- cubic TiSrO$_{3}$ (space group Pm-3m, no. 221), Co incorporated on the Sr sublattice (Co$_{Sr}$), under the most favourable growth conditions for the dopant, Δμ_Co = 0 eV and Δμ_Sr = -4.79 eV relative to the elemental phases: r2SCAN with HSE06 band edges (remark: not checked against measurements) defect formation energy at the valence band maximum (q = +2) -0.97 eV, defect formation energy at the valence band maximum (q = 0) 1.35 eV, defect formation energy at the valence band maximum (q = -1) 4.25 eV, formation energy (E$_{F}$ = E$_{g}$/2) 1.35 eV
- monoclinic BiSbTe$_{3}$ (space group P2/m, no. 10), Pt interstitial defect (Pt$_{i}$), ordered alloy, at the chemical-potential limit that minimizes the defect formation energy, μ_Pt = -1.14 eV referenced to the element: r2SCAN+rVV10 with HSE06 band edges (remark: an unsure finite-size correction; a lower state may be missing; not checked against measurements) defect formation energy at the valence band maximum (q = +2) 1.88 eV, defect formation energy at the valence band maximum (q = 0) 1.71 eV, formation energy (E$_{F}$ = E$_{g}$/2) 1.71 eV
- GaSb-I, Sc incorporated on the Ga sublattice (Sc$_{Ga}$), under the most favourable growth conditions for the dopant, Δμ_Sc = -2.27 eV and Δμ_Ga = -0.42 eV relative to the elemental phases: r2SCAN+rVV10 with HSE06 band edges (remark: an unsure finite-size correction; not checked against measurements) defect formation energy at the valence band maximum (q = 0) 1.71 eV, defect formation energy at the valence band maximum (q = -1) 2.94 eV, defect formation energy at the valence band maximum (q = -2) 4.36 eV, formation energy (E$_{F}$ = E$_{g}$/2) 1.71 eV
- InAl7N8 (space group Cm), Sr on Al's site, an ordered alloy, on the 2a site with 4 N neighbours at a mean 1.91 Å, with chemical potentials relative to the elements of -2.06 eV for Sr and -3.06 eV for Al: r2SCAN with HSE06 band edges + a polaron self-interaction correction (remark: not converged with the cell's size; not checked against measurements) defect formation energy at the valence band maximum (q = 0) 4.12 eV
- tetragonal HfO$_{2}$, Ni incorporated on the Hf sublattice (Ni$_{Hf}$), under the most favourable growth conditions for the dopant, Δμ_Ni = -1.31 eV and Δμ_Hf = -9.07 eV relative to the elemental phases: r2SCAN with HSE06 band edges (remark: an unsure finite-size correction; not checked against measurements) defect formation energy at the valence band maximum (q = +6) -6.19 eV
- Zn2SnO4 (space group P4122), Sc on Zn's site, on the 4a site with 6 O neighbours at a mean 2.13 Å, in the growth that favours it most, with chemical potentials relative to the elements of -5.45 eV for Sc and -0.48 eV for Zn: r2SCAN with HSE06 band edges + a hydrogenic model with r2SCAN's band mass (remark: not checked against measurements) defect formation energy at the valence band maximum (q = 0) 0.59 eV
- orthorhombic ZrPbO$_{3}$, N incorporated on the O sublattice (N$_{O}$), on the Wyckoff 4f site (2 Zr neighbours, mean 2.05 Å), under the most favourable growth conditions, Δμ_N = -1.03 eV and Δμ_O = -2.49 eV: r2SCAN with HSE06 band edges (remark: not checked against measurements) defect formation energy at the valence band maximum (q = +4) -0.53 eV, defect formation energy at the valence band maximum (q = +3) 0.55 eV, defect formation energy at the valence band maximum (q = +2) 1.45 eV, defect formation energy at the valence band maximum (q = 0) 3.88 eV, defect formation energy at the valence band maximum (q = -1) 4.83 eV, formation energy (E$_{F}$ = E$_{g}$/2) 2.91 eV
- α-AlF3 (space group R-3c), Bi on Al's site, in the growth that favours it most, with chemical potentials relative to the elements of 0 eV for Bi and -5.04 eV for Al: r2SCAN with HSE06 band edges (remark: not checked against measurements) defect formation energy at the valence band maximum (q = +1) -0.28 eV, defect formation energy at the valence band maximum (q = 0) 2.24 eV, defect formation energy at the valence band maximum (q = -1) 11.43 eV, formation energy (E$_{F}$ = E$_{g}$/2) 2.24 eV
- ferroelectric LiTaO3 (space group R3c), Nb on Li's site, with the pure elements as reservoirs: DFT-HSE06 (remark: a hybrid suits this metal reservoir poorly; not checked against measurements) defect formation energy at the valence band maximum (q = 0) 3.56 eV, defect formation energy at the valence band maximum (q = -1) 8.38 eV, defect formation energy at the valence band maximum (q = -2) 13.21 eV
- cubic Al$_{8}$SbAs$_{7}$ (space group F-43m, no. 216), Ga incorporated on the Al sublattice (Ga$_{Al}$), ordered alloy, 16e Wyckoff site, As3Sb1 coordination, average bond length 2.49 Å, defect-favouring growth limit, μ_Ga = 0 eV and μ_Al = -0.07 eV referenced to the pure elements: r2SCAN with HSE06 band edges (remark: not checked against measurements) defect formation energy at the valence band maximum (q = 0) 0.22 eV, formation energy (E$_{F}$ = E$_{g}$/2) 0.22 eV
- zinc-blende BP (space group F-43m), K on B's site, in the growth that favours it most, with chemical potentials relative to the elements of -0.59 eV for K and -0.41 eV for B: r2SCAN with HSE06 band edges (remark: not converged with the cell's size; not checked against measurements) defect formation energy at the valence band maximum (q = +2) 8.69 eV, defect formation energy at the valence band maximum (q = +1) 8.63 eV, defect formation energy at the valence band maximum (q = 0) 9.46 eV, defect formation energy at the valence band maximum (q = -1) 10.63 eV, defect formation energy at the valence band maximum (q = -2) 12.39 eV, formation energy (E$_{F}$ = E$_{g}$/2) 9.46 eV
- Aurivillius-phase Ta$_{2}$Bi$_{2}$SrO$_{9}$ (space group Cmc2$_{1}$, no. 36), Si incorporated on the Sr sublattice (Si$_{Sr}$), under the most favourable growth conditions for the dopant, Δμ_Si = -4.79 eV and Δμ_Sr = -5.01 eV relative to the elemental phases: r2SCAN with HSE06 band edges (remark: not checked against measurements) defect formation energy at the valence band maximum (q = +2) -1.94 eV, defect formation energy at the valence band maximum (q = 0) 5.10 eV, formation energy (E$_{F}$ = E$_{g}$/2) 1.83 eV
- rhombohedral TiZrPb$_{2}$O$_{6}$ (space group R3m, no. 160), Se incorporated on the O sublattice (Se$_{O}$), 9b site, 1 Ti and 1 Zr neighbors at an average distance of 2.05 Å, chemical potentials set to those of the pure elements: DFT-HSE06 (remark: a lower state may be missing; an unsure finite-size correction; not checked against measurements) defect formation energy at the valence band maximum (q = +6) -3.74 eV
- α-quartz GeO2 (space group P3121), Au on Ge's site, with the pure elements as reservoirs: DFT-HSE06 (remark: not converged with the cell's size; not checked against measurements) defect formation energy at the valence band maximum (q = +3) 4.63 eV, defect formation energy at the valence band maximum (q = +2) 5.55 eV
- CuAu-ordered AlGaAs$_{2}$, Nb incorporated on the Ga sublattice (Nb$_{Ga}$), ordered alloy, under the most favorable growth conditions for the defect, Δμ_Nb = -1.35 eV and Δμ_Ga = -0.67 eV relative to the elemental phases: r2SCAN with HSE06 band edges (remark: not converged with the cell's size; not checked against measurements) defect formation energy at the valence band maximum (q = -1) 4.39 eV
- cubic Al$_{3}$GaP$_{4}$ (space group P-43m, no. 215), Ru interstitial defect (Ru$_{i}$), ordered alloy, at the chemical-potential limit that minimizes the defect formation energy, μ_Ru = -0.7 eV referenced to the element: r2SCAN with HSE06 band edges (remark: a lower state may be missing; an unsure finite-size correction; not checked against measurements) defect formation energy at the valence band maximum (q = +3) 1.83 eV
- B-Nb$_{2}$O$_{5}$ (space group C2/c, no. 15), Pb incorporated on the Nb sublattice (Pb$_{Nb}$), under the most favourable growth conditions for the dopant, Δμ_Pb = -2.11 eV and Δμ_Nb = -7.36 eV relative to the elemental phases: r2SCAN with HSE06 band edges (remark: not checked against measurements) defect formation energy at the valence band maximum (q = +1) 2.27 eV, defect formation energy at the valence band maximum (q = -1) 4.73 eV, defect formation energy at the valence band maximum (q = -2) 8.13 eV, defect formation energy at the valence band maximum (q = -3) 11.10 eV, formation energy (E$_{F}$ = E$_{g}$/2) 2.70 eV
- GaAlSb2 (space group P-4m2), H on Sb's site, an ordered alloy, in the growth that favours it most, with chemical potentials relative to the elements of -0.71 eV for H and -0.41 eV for Sb: r2SCAN+rVV10 with HSE06 band edges (remark: the defect may not keep this charge in a larger cell; an unsure finite-size correction; not checked against measurements) defect formation energy at the valence band maximum (q = -3) 6.45 eV
- zinc-blende ZnSe, Gd incorporated on the Zn sublattice (Gd$_{Zn}$), μ_Gd = 0 eV and μ_Zn = 0 eV, referenced to the elements: r2SCAN with HSE06 band edges (remark: the guest's 4f shell is frozen; not checked against measurements) defect formation energy at the valence band maximum (q = +1) -2.98 eV, formation energy (E$_{F}$ = E$_{g}$/2) -1.77 eV
- rock-salt PbSe, Ru interstitial defect (Ru$_{i}$), at the chemical-potential limit giving the lowest formation energy, Δμ(Ru) = 0 eV (elemental reference): r2SCAN+rVV10 with HSE06 band edges (remark: a lower state may be missing; not checked against measurements) defect formation energy at the valence band maximum (q = +3) 2.24 eV, defect formation energy at the valence band maximum (q = +2) 2.31 eV, defect formation energy at the valence band maximum (q = +1) 2.51 eV, defect formation energy at the valence band maximum (q = 0) 3.09 eV, defect formation energy at the valence band maximum (q = -1) 3.85 eV, defect formation energy at the valence band maximum (q = -2) 4.81 eV
- monoclinic Al$_{7}$BN$_{8}$ (space group Cm, no. 8), Na incorporated on the Al sublattice (Na$_{Al}$), at the 4b lattice site of an ordered alloy, with 4 nitrogen neighbours averaging 1.90 Å from the site, grown to favour this defect most, with sodium at a chemical potential of -0.03 eV and aluminum at -2.23 eV, taking the pure elements as zero: r2SCAN with HSE06 band edges (remark: a lower state may be missing; the host itself is unstable; the chemical potentials are unsure; not converged with the cell's size; not checked against measurements) defect formation energy at the valence band maximum (q = -2) 7.96 eV, formation energy (E$_{F}$ = E$_{g}$/2) 2.87 eV
- galena (PbS) (space group Fm-3m), interstitial Fe, in the growth that favours it most, with chemical potentials relative to the elements of 0 eV for Fe: r2SCAN+rVV10 with HSE06 band edges (remark: a lower state may be missing; not checked against measurements) defect formation energy at the valence band maximum (q = +3) 0.52 eV, defect formation energy at the valence band maximum (q = +2) 0.67 eV, defect formation energy at the valence band maximum (q = +1) 1.35 eV, formation energy (E$_{F}$ = E$_{g}$/2) 1.47 eV
- rhombohedral Bi$_{2}$Te$_{3}$, Cl interstitial defect (Cl$_{i}$), each chemical potential set to the energy per atom of the pure element: DFT-HSE06 (remark: a lower state may be missing; not checked against measurements) defect formation energy at the valence band maximum (q = +1) 0.35 eV
- cubic Al$_{3}$InAs$_{4}$ (space group P-43m, no. 215), Au incorporated on the Al sublattice (Au$_{Al}$), ordered alloy, under the most favorable growth conditions for the defect, Δμ_Au = 0 eV and Δμ_Al = -1.17 eV relative to the elemental phases: r2SCAN with HSE06 band edges (remark: a lower state may be missing; not checked against measurements) defect formation energy at the valence band maximum (q = +1) 1.27 eV, defect formation energy at the valence band maximum (q = 0) 1.67 eV
- cubic Zn$_{7}$MgSe$_{8}$ (space group F-43m, no. 216), K interstitial defect (K$_{i}$), ordered alloy, at the chemical-potential limit that minimizes the defect formation energy, μ_K = -1.4 eV referenced to the element: r2SCAN with HSE06 band edges + a hydrogenic model with r2SCAN's band mass (remark: a lower state may be missing; not checked against measurements) defect formation energy at the valence band maximum (q = 0) 3.70 eV
- rhombohedral Bi2Se3 (space group R-3m), interstitial Si, in the growth that favours it most, with chemical potentials relative to the elements of -0.19 eV for Si: r2SCAN+rVV10 with HSE06 band edges + a hydrogenic model with r2SCAN's band mass (remark: a lower state may be missing; not checked against measurements) defect formation energy at the valence band maximum (q = +1) 0.61 eV, defect formation energy at the valence band maximum (q = 0) 1.42 eV
- cubic InAs (space group F-43m, no. 216), Ni interstitial defect (Ni$_{i}$), at the chemical-potential limit giving the lowest formation energy, Δμ(Ni) = -0.21 eV (elemental reference): r2SCAN+rVV10 with HSE06 band edges (remark: a lower state may be missing; not checked against measurements) defect formation energy at the valence band maximum (q = +1) 1.30 eV, formation energy (E$_{F}$ = E$_{g}$/2) 1.51 eV
- tetragonal perovskite TiBaO$_{3}$, Rh incorporated on the Ba sublattice (Rh$_{Ba}$), under the most favourable growth conditions for the dopant, Δμ_Rh = 0 eV and Δμ_Ba = -5.35 eV relative to the elemental phases: r2SCAN with HSE06 band edges (remark: the perfect host is probably unstable at 0 K; not checked against measurements) defect formation energy at the valence band maximum (q = +3) -1.28 eV, defect formation energy at the valence band maximum (q = +2) -0.69 eV, defect formation energy at the valence band maximum (q = +1) 0.18 eV, defect formation energy at the valence band maximum (q = 0) 2.31 eV, defect formation energy at the valence band maximum (q = -1) 4.77 eV, formation energy (E$_{F}$ = E$_{g}$/2) 1.84 eV
- triclinic Ge$_{4}$SeS$_{3}$ (space group P-1, no. 2), Cu interstitial defect (Cu$_{i}$), ordered alloy, at the chemical-potential limit that minimizes the defect formation energy, μ_Cu = -0.37 eV referenced to the element: r2SCAN+rVV10 with HSE06 band edges (remark: a lower state may be missing; the defect may not keep this charge in a larger cell; not checked against measurements) defect formation energy at the valence band maximum (q = +2) 0.69 eV
- cubic Al$_{3}$InP$_{4}$ (space group P-43m, no. 215), Sc incorporated on the Al sublattice (Sc$_{Al}$), ordered alloy, under the most favorable growth conditions for the defect, Δμ_Sc = -2.64 eV and Δμ_Al = -0.74 eV relative to the elemental phases: r2SCAN with HSE06 band edges (remark: the defect may not keep this charge in a larger cell; not checked against measurements) defect formation energy at the valence band maximum (q = -2) 7.18 eV
- cubic AlGa$_{3}$P$_{4}$ (space group P-43m, no. 215), Ag incorporated on the Ga sublattice (Ag$_{Ga}$), ordered alloy, under the most favorable growth conditions for the defect, Δμ_Ag = 0 eV and Δμ_Ga = -0.97 eV relative to the elemental phases: r2SCAN with HSE06 band edges (remark: not checked against measurements) defect formation energy at the valence band maximum (q = +1) 1.98 eV, defect formation energy at the valence band maximum (q = 0) 2.09 eV, defect formation energy at the valence band maximum (q = -1) 2.72 eV, defect formation energy at the valence band maximum (q = -2) 3.87 eV, formation energy (E$_{F}$ = E$_{g}$/2) 1.58 eV
- orthorhombic Si$_{2}$CN$_{4}$ (space group Aea2, no. 41), Co interstitial defect (Co$_{i}$), each chemical potential set to the energy per atom of the pure element: DFT-HSE06 (remark: a lower state may be missing; a hybrid suits this metal reservoir poorly; not checked against measurements) defect formation energy at the valence band maximum (q = -2) 10.66 eV, defect formation energy at the valence band maximum (q = -3) 16.14 eV